Computed values

[optB88-vdW//rev-vdW-DF2] splitting of CHCHCCCH* into CHCHC* + CHC* on the mixed nickel/silicon-terminated NiSi(111) surface (remark: not checked against measurements): ΔE_rxn (species adsorbed separately) = 0.47 eV
[HSE06//r2SCAN+rVV10] GaN(0001), with OH on three in four of the top Ga atoms and H2O on the rest, after adsorbing 5.7 HF per nm², removal of one surface atom as NH3(g), 1.05 nm² cell (remark: not checked against measurements; a rebuilt layer, which a real surface needn't reach; an upper bound; the polar slab has an unscreened field; the starting surface has a lower form): E_removal (easiest site found, any ligands from the surface) = 1.88 eV
[r2SCAN+rVV10//rev-vdW-DF2] H atom transfer from adsorbed HCHO to the Si-terminated C54-TiSi2(111) surface, leaving HCO* (remark: the same calculation in rev-vdW-DF2 missed its lab check): activation barrier relative to the adsorbed reactant = 1.09 eV, transition-state level on the energy profile, with the gas-phase reactant as zero = -0.64 eV
[HSE06 hybrid DFT] alpha-quartz SiO2 [P3221, no. 154], O vacancy paired with substitutional Ge on the Si site, charge +1, spin 1/2, about C1 symmetry, nucleus: Ge with 3 O at 1.75 Å, part of the defect and with the most spin (remark: this charge is never the stable one; the isotropic part lacks core polarization): germanium-73 hyperfine tensor eigenvalue closest to zero = -629 MHz, ⁷³Ge principal hyperfine coupling constant of intermediate magnitude = -630 MHz, largest-magnitude principal value of the ⁷³Ge hyperfine tensor = -698 MHz
[B2GP-PLYP-D3(BJ)//ωB97X-D3(BJ)] gas-phase dissociative ionization e⁻ + BH3(NMe3) → BH2(NMe3) + H⁺ + 2 e⁻ (remark: not checked against measurements): 0 K thermochemical threshold energy = 17.84 eV
[r2SCAN on r2SCAN+rVV10 geometries] clean (100)-oriented TiN surface, surface N atom (bonded to 5 Ti, and to Ru of the adsorbate; 0.1 Å below the adsorbate-free surface's top heavy atom) beside intact adsorbed RuO4, surface concentration Γ = 0.86 nm⁻² (remark: partly dissociated, with a bond stretched by over 18%): Bader charge on N in the ground state = -1.57 e, atoms-in-molecules (AIM) charge on N with the core vacancy present and its charge counted = -1.37 e
[r2SCAN+rVV10] tricarbonyl(1,3-cyclohexadiene)ruthenium adsorbed on bare Cu2O(111), intact molecule, surface coverage 0.81 nm^-2 (remark: a bond of the surface opens): adsorption-induced deformation energy of the surface = 3.04 eV, adsorbate distortion energy = 2.44 eV, adsorbate-surface interaction energy E_int at the adsorbed geometry = -7.21 eV, ΔEc,nl on adsorption (nonlocal dispersion term) = -0.80 eV
[HSE06 on r2SCAN geometries] Si [Fd-3m, no. 227], silicon vacancy at the Frank partial dislocation bounding an extrinsic stacking fault, Burgers vector 1/3⟨111⟩, line along ⟨110⟩, fault plane (111), core structure: 5/7 ring, with every atom fourfold, one defect per 15.4 Å of line (remark: not checked against measurements): thermodynamically stable defect charge state at the core, midgap Fermi level = 0.00 e, lowest-formation-energy charge state in the bulk crystal, EF at midgap = 0.00 e, (+1/0) transition level above the bulk valence band maximum for the defect at the dislocation core = 0.36 eV, bulk defect level (+2/+1) above Ev = 0.08 eV, bulk defect level (+1/0) above Ev = 0.12 eV, bulk defect level (0/-1) above Ev = 0.79 eV
[r2SCAN meta-GGA] InGaZnO4 (amorphous), O atom (bonded to 2 In, 1 Ga and 1 Zn; 2.89 Å from the defect) at an O vacancy holding one H (charge -1; as H on metal; the missing O was bonded to 2 Ga and 1 Zn; nearest metals Ga at 1.6 Å, Zn at 1.6 Å, Ga at 1.9 Å, Zn at 3.6 Å and Ga at 3.8 Å) (remark: such values missed their lab check; a learned potential made the glass; metals trap two of the electrons, and in HSE06 such forms are almost never as stable as charge +1; includes a lasting rearrangement of the glass): ¹⁷O quadrupole coupling constant (C_Q) = 3.09 MHz, electric field gradient asymmetry parameter = 0.83
[DLPNO-CCSD(T)/CBS//B3LYP-D4 plus ωB97M-V/SMD solvation] Si-O bond breaking by OH⁻(aq) in SiO2 modeled as a SiF3-OSiH3 cluster, explicit solvation by 3 further H2O, 1 mol dm⁻³ etchant, by an associative mechanism (remark: this method missed its lab check): largest free energy barrier at 25 °C measured from the reactants or any preceding minimum = 78.1 kJ mol⁻¹, log10 k (Eyring, per bond, k in s⁻¹, 25 °C, 1 M etchant) = -0.9
[HSE06 at r2SCAN's lattice] zinc-blende SiGe, substitutional S on the Si site, an ordered alloy, charge +2, Td symmetry, atom: the defect's S, with 4 Ge as neighbours: Einstein frequency along the stiffest axis (all other atoms fixed, 64-site supercell, single k-point) = 238 cm^-1
[r2SCAN meta-GGA] amorphous InZnO_x (In/Zn = 1/2), O atom (bonded to 1 In and 3 Zn; 2.33 Å from the defect) at interstitial H (charge -1; as a hydroxyl; nearest metals Zn at 2.5 Å, Zn at 2.5 Å, Zn at 2.7 Å, In at 2.9 Å and Zn at 3.1 Å) (remark: such values missed their lab check; a learned potential made the glass; it may ionize in a larger cell; metals trap two of the electrons, and in HSE06 such forms are almost never as stable as charge +1; includes a lasting rearrangement of the glass): ¹⁷O quadrupole coupling constant (C_Q) = -2.30 MHz, electric field gradient asymmetry parameter = 0.74
[RPBE on rescaled r2SCAN geometries] W2C [P-31m, no. 162], neutral W vacancy, W chemical potential set to that of the pure element (remark: not checked against measurements): ΔEf = 1.39 eV
[r2SCAN+rVV10] molybdenum cluster (n = 3) on a monolayer MoTe2 support, putative global minimum, unreacted with the surface (remark: this method missed its lab check; an atom lies within the surface; includes the cost of raising sunken adatoms to the surface; rests on an intact structure that is metastable against reacting with the surface; the flat form isn't level): detachment energy of one atom to an isolated adatom = -0.04 eV
[PBE0-D3(BJ)/SMD//B3LYP-D4 with 12 explicit outer waters] dissociation of aqueous [Fe(C6H5N3)(H2O)5]²⁺ into [Fe(C6H4N3)(H2O)5]⁺ and H⁺, ligand, in any protonation state: benzotriazole (remark: the same calculation in ωB97M-V/SMD missed its lab check; the method's mean absolute error on like measurements is 2.2 log units): dissociation constant (pKa, 25 °C) = 3.0
[transition-state theory on HSE06-D3(BJ)//r2SCAN+rVV10] amorphous Al2O3 surface bearing 7.2 OH groups per nm², bis(ethylbenzene)molybdenum adsorbed, 2.22 nm² surface unit cell, gas-phase pressure of 10 Pa (remark: not checked against measurements; one patch of a glass that a learned potential made; the slab has a lower form): base-10 logarithm of the equilibrium fractional coverage of the intact adsorbate at 250 °C, without reactions = -3.0
[ωB97M(2)//PBE0-D3(BJ)] gas-phase reaction CH3CH(CH3)NH2 → CH3CHCH3 + NH2 (remark: not checked against measurements): enthalpy change for the reaction at 298 K = 364.6 kJ mol⁻¹
[HSE06-D3(BJ)//r2SCAN+rVV10] pristine anatase TiO2(101), reaction Ti* + 2 AlCl3(g) → [2 Al in Ti's place, with 2 Cl adsorbed]* + TiCl4(g) at a top Ti atom (originally bonded to 5 O), cell area 1.55 nm² (remark: not checked against measurements): conversion reaction energy = -3.49 eV
[ωB97X-D3(BJ)] gas-phase reaction HN(CH3)2 + Si(NH2)4 → NH3 + Si(NH2)3(N(CH3)2), second reactant: a molecular model of an amino group; surface modeled: silicon nitride: H-N bond length in the first product (bond formed by the reaction) = 1.01 angstrom, Mayer's bond order for the new hydrogen-nitrogen bond in the first-listed product = 1.00, length of the newly formed Si–N bond in the second product = 1.72 angstrom, Mayer bond order (MBO) of the newly formed Si–N bond in the second product = 1.11, q_Hirshfeld(Si) in product 2 = 0.47 e
[r2SCAN meta-GGA] non-crystalline In–Ga–Zn oxide with [In]:[Ga]:[Zn] = 1:4:1, 12 O atoms (those within 4 Å of the defect) at interstitial H (charge -1; as H on metal; nearest metals Ga at 1.6 Å, Ga at 2.5 Å, In at 2.7 Å, Ga at 2.9 Å and Ga at 3.4 Å) (remark: not checked against measurements; a learned potential made the glass; usually not the lowest form at this charge; without the cell's charged background, about 0.2 eV higher per unit of positive charge): average initial-state O 1s BE shift vs. the same atoms in the defect-free cell = -0.14 eV
[ωB97M-V without VV10//ωB97X-D3(BJ)] gaseous Y(SH)2, name: bis(sulfanyl)yttrium (remark: not checked against measurements): rotationally averaged electronic polarisability in the static limit = 19.7 Å^3
[transition-state theory on optB88-vdW//r2SCAN+rVV10] amorphous HfO2 surface bearing 6.7 OH groups per nm², (cyclopentadienyl)tris(dimethylamido)hafnium adsorbed on a full inhibitor layer of isopropanol (bound by iPrOH + OH* → C3H7O* + H2O; 5.0 per nm²), less one molecule per cell,, 1.19 nm² surface unit cell, gas-phase pressure of 10 Pa (remark: not checked against measurements; one patch of a glass that a learned potential made; with estimated vibrations): base-10 logarithm of the equilibrium fractional coverage of the intact adsorbate at 250 °C, without reactions = -7.0
[HISS + transition-state theory with a kT/h prefactor] O-vacancy defect near the interface of an amorphous HfO2 film on amorphous InGa3Zn2O8, 6.3 Å into the amorphous InGa3Zn2O8 from interface 2, total charge +2, reaction: H in the O vacancy + H on a nearby anion → the vacancy + H2 (remark: one path at one site in one model; an end point may not be fully relaxed; may include a change elsewhere in the stack; not checked against measurements): log10(k_forward [s⁻¹]), ZPE included, at 125 °C = -17.6, log10(k_forward [s⁻¹]), ZPE included, at 400 °C = -4.9, common logarithm of the zero-point-corrected back-reaction rate in s⁻¹ at 125 °C = 9.7, common logarithm of the zero-point-corrected back-reaction rate in s⁻¹ at 400 °C = 11.2
[LDA on rescaled PBEsol geometries] Rh [Fm-3m, no. 225], loosely packed step along the [11-2] direction on the (111) facet, unreconstructed, monatomic step, from vicinal (132), terrace width 5.3 Å (remark: such dipoles came out smaller than the few measured ones): step dipole moment per repeat unit (positive when it reduces the work function) = 0.329 D
[PBEsol (partly with r2SCAN force constants) + T-matrix and Boltzmann transport] wurtzite AlN, O in an interstitial position, charge state -2, free-carrier scattering neglected, defect concentration 1 × 10²⁰ cm⁻³, directionally averaged (remark: the same calculation in r2SCAN missed its lab check on dopants that give free carriers; the defect's scattering is probably a little low): relative lowering of the 300 K lattice thermal conductivity = 68 %, excess thermal resistivity at room temperature = 6.7 m K/kW
[r2SCAN+rVV10] HfCl4(ads) on clean Ni(111), intact molecule, surface coverage 1.20 nm^-2: net Bader charge of the adsorbate = -0.41 e, ΔWF on adsorption = -0.12 eV, absolute Hirshfeld spin moment of the adsorbate = 0.04 Bohr magnetons
[transition-state theory on r2SCAN+rVV10] a-Si3N4 slab terminated by NH2 (4.3 nm⁻²) and NH (4.3 nm⁻²), MoCl5 adsorbed on a full inhibitor layer of CF3C2H4SH (bound by CF3C2H4SH + NH2* → C3H4SF3* + NH3; 3.4 per nm²), 1.16 nm² surface unit cell, gas-phase pressure of 10 Pa (remark: not checked against measurements; one patch of a glass that a learned potential made; the slab has a lower form; with estimated vibrations): base-10 logarithm of the equilibrium fractional coverage of the intact adsorbate at 400 °C, without reactions = -8.5
[DFT-LDA] perovskite phase of SrTiO3, (111) film, -2% epitaxial strain, P-1 structure (remark: not checked against measurements): strain energy relative to the unstrained cell = 53.8 meV per formula unit, average in-plane stress σ_avg (> 0 for tension) = -7.9 GPa
[r2SCAN meta-GGA] 2H-WSe2, substitutional O on the Se site paired with substitutional Cl on the Se site, 2H polytype, at the measured lattice, charge +1, atom: Cl with 3 W at 2.49 Å and 1 O at 2.72 Å, part of the defect: ground-state Bader charge of Cl = -0.54 e
[transition-state theory on r2SCAN+rVV10] clean (0001) facet of Co, reaction HfCl4 → HfCl3* + Cl* at a full inhibitor layer of ethanol (bound by EtOH → C2H5O* + ½ H2; 5.4 per nm²), less one molecule per cell,, 1.47 nm² surface unit cell, gas-phase pressure of 10 Pa (remark: not checked against measurements; from a constrained structure, not a true saddle; the inhibitors move aside, over an unknown barrier; the reference layer relaxed to a lower form; the top may be a constrained point on the way into the layer; with estimated vibrations): log10(ν / s⁻¹) of the reaction out of the adsorbed state at 250 °C = 13.6, log10 of the forward rate constant from the adsorbed state (s⁻¹) at 250 °C = 9.4
[HSE06 on r2SCAN geometries] ZnO [P63mc, no. 186], IDB* inversion domain boundary on (10-10), image separation of 31 Å (remark: not checked against measurements): computed bandgap of the fault-free crystal = 2.544 eV
[rev-vdW-DF2] solid C2H10BN (SMILES [BH3-][NH+](C)C), molecular solid, space group: P21/c, formula units per primitive cell: 4 (remark: this method missed its lab check on differences between like compounds; melting and decomposition are ignored; this functional's sublimation energies depend on the pseudopotentials): log₁₀[p_vap(25 °C)/Pa] = 0.2, log₁₀[p_vap(75 °C)/Pa] = 2.2, log₁₀[p_vap(125 °C)/Pa] = 3.6, T_sub(P_vap = 1 Torr) = 346 K